Task: estimate the r²SCAN+rVV10 result for rhombohedral Sb [R-3m, No. 166].
Answer: density ρ 6.59 g/cm3, E_hull (compound itself excluded from the hull) 0 meV/atom, energy of cohesion 2.80 eV atom⁻¹ and D(EF) 0.07 per eV per atom
In the lab, it shows a density of 6.691 g/cm³ (trigonal, single crystal, 298 K) and a cohesive energy of 2.75 eV per atom (rhombohedral).

Q: What does Boltzmann equation in PET-MAD, on a structure that the potential relaxed and DFT didn't give for AlAs4CuSi4 [I-4, No. 82] (temperature: 300)?
A: The MLIP-BTE ⟨κ_lat⟩ at 300 K is 19.23 W/m·K, the largest principal value of the lattice thermal conductivity tensor at 300 K (machine learning interatomic potential, phonon BTE) is 19.63 W/m·K, the phonon thermal conductivity κph in the direction where it is lowest, from the Boltzmann equation with an ML potential at 300 K is 18.45 W/m·K, the lattice thermal conductivity anisotropy ratio κ_max/κ_min at 300 K (BTE, machine-learned potential) is 1.06, the direction-averaged LTC in the isotopically pure limit at 300 K (MLP-based phonon BTE) is 19.35 W/m·K and the phonon ⟨Γ/ω⟩ at 300 K (MLIP, BTE) is 0.72 %.

Task: estimate the r²SCAN+rVV10 result for Sr2PH [P21/c].
Answer: formation enthalpy -1.08 eV atom⁻¹

Task: estimate the r²SCAN+rVV10 result for Cu3O19Ta7 [P63/m, No. 176].
Answer: bulk modulus B0 218 GPa

Task: estimate the vdW-DF-cx result for K2HfReO6 [Fm-3m].
Answer: formation enthalpy -2.43 eV atom⁻¹

Task: estimate the r²SCAN+rVV10 result for AsCdIZn [Pna21, No. 33].
Answer: bulk modulus B0 35 GPa

Task: estimate the r2SCAN result for B4Mg3O [R-3m, No. 166].
Answer: ρ(300 K) 16.6 micro-ohm cm

Q: What does r²SCAN+U give for the (0001) CoMn2O6Rb surface [P-31m, No. 162] (another cut) (remark: may be polar)?
A: The γ_surf is 1.03 J/m^2.

Task: estimate the r2SCAN result for FMoO2 [P4/mmm, No. 123].
Answer: width of the transparency window above the lowest plasmon 0.71 eV, width of the hyperbolic energy window 0.91 eV, C* 74, perceptual lightness L* 63, a* value 48 and CIELAB b* 56

Q: What does r2SCAN give for HgPSb [P3m1, No. 156]?
A: The width of the hyperbolic energy window is 0.00 eV, the C* is 8, the perceptual lightness L* is 80, the a* value is -1, the CIELAB b* is -8 and the lowest principal plasma energy is 4.72 eV.

Task: estimate the HSE06 with spin-orbit coupling where it matters result for cubic O2Zn.
Answer: CBM effective mass 1.78 m_e

Q: What does r2SCAN give for AgCd10La [I41/amd, No. 141]?
A: The mean atomic volume is 22.2 Å^3/atom.

Q: What does r²SCAN+U give for Cu5O2(AsO4)2 [P-1]?
A: The modulus of rigidity is 45 GPa and the elastic modulus is 115 GPa.

Task: estimate the r²SCAN+rVV10 result for Au2BaBi2 [I4/mmm, No. 139].
Answer: bulk modulus B0 64 GPa

Task: estimate the r2SCAN result for Ca2F2NbO4Ta [Ima2, No. 46].
Answer: r2SCAN-BTE phonon thermal conductivity at 300 K, maximised over all directions 18.37 W/m·K

Q: What does r2SCAN give for orthorhombic AgInS2?
A: The magnetic moment per atom is 0.00 μB/atom.